Pt₂Si (diplatinum silicide) (I4/mmm, #139), freestanding NW (wire axis ∥ [100], D = 0.77 nm), longitudinal transport at 300 K, one 12-atom Pt₈Si₄ unit per period by PBEsol on rescaled r2SCAN geometries (remark: not checked against measurements; very sensitive to the Fermi level) => Sharvin conductance 2.66 G₀, conductance per unit cross-section in the ballistic limit 0.441 ×10¹⁵ S/m², conductance per unit cross section relative to bulk in the ballistic limit 0.882, CRTA conductivity divided by the bulk value at identical τ 0.168